DFT-HSE06 run on aluminum substituting for indium together with added fluorine near the amorphous HfO2/amorphous In2O3 interface, 3.0 angstroms inside the In2O3 (amorphous) from interface 1 (remark: one site in one model; shallow levels aren't counted; includes a wider rearrangement of the stack) finished: stable charge with the Fermi level at the VBM of amorphous In2O3 = 1 e, stable charge with the Fermi level at the CBM of amorphous In2O3 = -1 e